Calculated properties

| formula | system | functional | remark | E_seg^FS (substitutional site in bulk Cu → as-cleaved surface site, negative = bound) [eV] |
|---|---|---|---|---|
| Ag at the Σ13 (320)[001] symmetric tilt grain boundary in fcc Cu | one solute atom per 0.69 nm² | r2SCAN | not checked against measurements | -0.79 |